Computed values

NiLa2GeO6 in R-3 by r²SCAN => magnetic moment per atom 0.00 Bohr magnetons per atom
InY3As2Te2 in R3m by r²SCAN => mass per unit volume 5.57 g cm⁻³, decomposition energy (negative if stable) 113 meV atom⁻¹, E_coh per atom 4.52 eV/atom, DOS(E_F) 0.08 per eV per atom